Computed values

amorphous In-Ga-Zn oxide (In:Ga:Zn = 2:1:1), In atom (bonded to 6 O; 2.61 Å from the defect) at two interstitial H from a split H2 (charge 0; as one H on metal and a hydroxyl; the metals nearest to either H are In at 1.7 Å, Zn at 2.5 Å, Ga at 2.6 Å, In at 2.6 Å and Ga at 3.0 Å) by r2SCAN (remark: not checked against measurements; a learned potential made the glass; the structure isn't a minimum in HSE06; with the core hole its sign may differ) => initial-state In 1s binding-energy shift (relative to its element's mean in the defect-free film) 0.06 eV, initial-state In 1s binding-energy shift (relative to the same atom without the defect) 0.24 eV